Calculated properties

Q: What does transition-state theory on rev-vdW-DF2//r²SCAN+rVV10 (no better than guessing on published processes) give for the initial uptake of SiH4 with no inhibitor on pristine p(2×2) Si(100) with tilted dimers versus an amorphous HfO₂ surface with a coverage of 6.7 OH per nm² (precursor at 10 Pa) (remark: this method missed its lab check on sticking probabilities; first steps on ideal surfaces, not a film's selectivity; one patch of a glass that a learned potential made; the limits are for a further step that takes 1 s or no time; this approach missed its lab check on selectivity)?
A: The lower bound for the base-10 logarithm of the ratio of uptake rates on clean, unterminated Si versus HfO₂ at 600 °C is 1.9 and the upper bound on log10 of the ratio of the uptake rate on bare Si to that on HfO₂ at 600 °C is 3.4.